DFT results

Ga₄AsSb₃ (No. 115), in the Al₄AsSb₃ lattice | SCAN0 | theoretical smallest valence-to-conduction band gap at the same k-point 1.084 eV; vs observed: unstrained GaAs0.25Sb0.75 (alloy, F-43m): band gap 0.68 eV (polycrystal, 300 K, optical)
LuLaS₃ (No. 63) | revTPSS | hole conductivity effective mass (directional harmonic mean) 0.542 m0
InY₂RbS₄ (No. 187) | r2SCAN | static εr 17.9
GaHgCuTe₃ (No. 8) | PBEsol (remark: without LO-TO splitting) | highest optical phonon frequency at Γ 209 cm-1
ZnHfMg (No. 129) | HSE06 | formation energy from the elements -0.10 eV/atom
Ni₂Pt₇ (No. 162), at a pressure of 5 GPa | PBEsol (remark: doubtful) | spin polarisation of the electronic states near the Fermi level -38.53 %
cubic ZrMgF₆ | PBEsol (remark: without LO-TO splitting) | highest optical phonon frequency at Γ 652 cm-1
AgF (P63/mmc), +2.4% biaxial strain in the (0001) plane, other dimensions held | PET-OMat-S (machine-learned potential) | E(ε) − E(0) 5.075 meV atom⁻¹ | average in-plane normal stress (+ tensile, − compressive) 2.128 GPa